| Formula | Symmetry | Case | Theory | Remark | Formation energy E_f [eV] |
|---|---|---|---|---|---|
| tetragonal TaTi4N4 | I4/m, no. 87 | neutral N monovacancy, 36-atom cell, from the pure elements | DFT-PBEsol | - | 3.54 |
| trigonal AlNb3C2N2 | P3m1, no. 156 | neutral C monovacancy (site 1 of 2), 32-atom cell, from the pure elements | rMS-RPBEl | doubtful: it includes the strain energy of another functional's geometry | 0.45 |
| rhombohedral CdLi4P2 | R-3m, no. 166 | neutral Li monovacancy (6-fold site), 28-atom cell, from the pure elements | SCAN | doubtful: it includes the strain energy of another functional's geometry | 2.24 |
| Mg5VO6 | C2/m | neutral Mg vacancy (site 1 of 3), 36-atom cell, from the pure elements | DFT-HSE06 | doubtful: it includes the strain energy of another functional's geometry | 2.63 |
| monoclinic AsSeCl | C2/m, no. 12 | neutral Se monovacancy, 36-atom cell, from the pure elements | DFT (LDA) | doubtful: it includes the strain energy of another functional's geometry | 1.23 |
| Ge5Si9C2 | Pm | neutral Si vacancy (site 8 of 9), 32-atom cell, from the pure elements | DFT-PBEsol | - | 1.41 |
| ZrTa3C4 | Pmmm | neutral Ta vacancy (site 2 of 2), 32-atom cell, from the pure elements | SevenNet-l3i5 (machine-learned potential) | - | 4.88 |
| trigonal Pb3Se2Te | P-3m1, no. 164 | neutral Pb monovacancy (next to 6 Se), 24-atom cell, from the pure elements | DFT-HSE06 | doubtful: it includes the strain energy of another functional's geometry | 2.71 |
| In5S7 | C2/m | neutral In vacancy (site 3 of 3), 36-atom cell, S-rich | SOGGA | doubtful: it includes the strain energy of another functional's geometry | -0.39 |
| Zr2AgAl | P4/mmm | neutral Al vacancy, 32-atom cell, from the pure elements | r²SCAN+D3(BJ)-ATM | - | 3.06 |
| GaBNP | - | neutral Ga-on-B antisite in a sheet, 32-atom cell, from the pure elements | MACE-MPA-0 (machine-learned potential) | - | 0.72 |
| Pt12PdIn3 | P4/mmm | neutral In vacancy (site 2 of 2), 32-atom cell, from the pure elements | DFT-PBEsol | - | 2.74 |
| trigonal Al2TaTi5C4 | P-3m1, no. 164 | neutral C monovacancy (next to 6 Ti), 48-atom cell, from the pure elements | DFT-HSE06 | doubtful: it includes the strain energy of another functional's geometry | 2.73 |
| Cd3ZnSTe3 | Amm2 | neutral Zn vacancy, 32-atom cell, from the pure elements | DFT (LDA) | doubtful: it includes the strain energy of another functional's geometry | 1.68 |
| Y4SiSe3 | I4/mmm | neutral Si vacancy, 32-atom cell, from the pure elements | DFT-HSE06 | doubtful: it includes the strain energy of another functional's geometry | 2.83 |
| cubic CoZrLiGe | F-43m, no. 216 | neutral Co monovacancy, 32-atom cell, from the pure elements | DFT-PBEsol | - | 2.45 |